Calculated properties

HfO₂(-111) (monoclinic, hydroxylated, 2.3 terminal OH nm⁻² + 2.3 bridging OH nm⁻²), surface Hf atom (bonded to 6 O, and to N of the adsorbate; 1.8 Å below the adsorbate-free surface's top heavy atom) beside intact adsorbed NH3, areal coverage of 0.76 per square nanometer; HSE06 ΔSCF on r2SCAN+rVV10 geometries (remark: its lab check passed, but had no case like this; its calibration, in a metal, may not carry over; less sure for a transition metal in a compound); Hf 4f7/2 core ionization energy (relative to the vacuum level of the surface with no adsorbate, calibrated using one experimental peak) 21.44 eV